Q: What does PET-MAD-S 1.6 (machine-learned potential) give for InGaAs2 (P3m1) (on the lattice of InGaSb2) (remark: without LO-TO splitting)?
A: The top optical phonon is 181 cm⁻¹.

Task: estimate the PBEsol+D3(BJ) result for Cd2TeSe (#115) (-4.5% (001) biaxial strain, out-of-plane dimension fixed) (remark: without LO-TO splitting).
Answer: top optical phonon 223 cm⁻¹

Q: What does PET-OMat-S (machine-learned potential) give for GaAl4InN6 (#156) (remark: without LO-TO splitting)?
A: The top optical phonon is 824 cm⁻¹.

Task: estimate the r2SCAN meta-GGA result for half-Heusler PtScSb (remark: without LO-TO splitting).
Answer: top optical phonon 229 cm⁻¹